{"formula": "amorphous InGaZnO4 with a low mass density of 5.53 g cm⁻³", "case": "O atom (bonded to 4 In at 2.13 to 2.34 Å), melt-quench model no. 8, without defects", "xc": "HSE06 on r2SCAN geometries", "remark": "such values missed their lab check; a learned potential made the glass", "quadrupole coupling C_Q of ¹⁷O [MHz]": 3.47}